Calculated properties

INTh in No. 129, evaluated at temperature T = 600 K | r2SCAN+rVV10 | frequency below which heat is carried in 100 nm grains (50%) 73 cm-1 | frequency below which heat is carried in 100 nm grains (90%) 447 cm-1
bixbyite In$_2$O$_3$ in No. 206, holes | HSE06 + spin-orbit coupling (remark: The holes are so heavy that they may hop rather than move in bands, which the calculation assumes) | Seebeck coefficient at 600 K (doping 1e+18 per cm³) 858 μV/K | Seebeck coefficient at 600 K (doping 1e+19 per cm³) 660 μV/K | Seebeck coefficient at 600 K (doping 1e+20 per cm³) 461 μV/K | Seebeck coefficient at 600 K (doping 1e+21 per cm³) 263 μV/K